Simulation summary

With DFT-LDA, we obtain for orthorhombic ReMo3S8 in Imm2 (+2.4% uniaxial strain along [100], other dimensions held) an energy relative to the unstrained cell of 5.768 meV/atom and a uniaxial stress, positive in tension of 4.287 GPa.

Calculations on cubic Bi2O3 in Fd-3m (-0.5% biaxial strain in the (111) plane) with PET-OMAD-S+D3(BJ) (machine-learned potential) yield an energy relative to the unstrained cell of 0.266 meV/atom and a mean in-plane stress, positive in tension of -0.521 GPa.

With PET-OMAD-S (machine-learned potential), we obtain for rock-salt LiF (+1% biaxial strain in the (001) plane, other dimensions held) an energy relative to the unstrained cell of 0.877 meV/atom and a mean in-plane stress, positive in tension of 1.613 GPa.

With PET-MAD-S 1.6 (machine-learned potential), we obtain for CsCl-type PdMg (+1% uniaxial strain along [001]) an energy relative to the unstrained cell of 0.089 meV/atom and a uniaxial stress, positive in tension of 0.225 GPa.

With PET-OMat-S (machine-learned potential), we obtain for delafossite AlCuO2 in R-3m (-1.6% biaxial strain in the (0001) plane) an energy relative to the unstrained cell of 5.639 meV/atom and a mean in-plane stress, positive in tension of -5.804 GPa.

Calculations on ThGeO4 in I41/a (+1.5% biaxial strain in the (001) plane, other dimensions held) with DFT (r2SCAN) yield an energy relative to the unstrained cell of 7.876 meV/atom and a mean in-plane stress, positive in tension of 6.390 GPa.

Calculations on orthorhombic Sn8AuNi in C222 (+2% biaxial strain in the (001) plane) with DFT (PBE) (remark: doubtful) yield an energy relative to the unstrained cell of 5.874 meV/atom.

With DFT-LDA, we obtain for rhombohedral TaNaN2 in R-3m (+3% biaxial strain in the (0001) plane) an energy relative to the unstrained cell of 31.27 meV/atom and a mean in-plane stress, positive in tension of 13.88 GPa.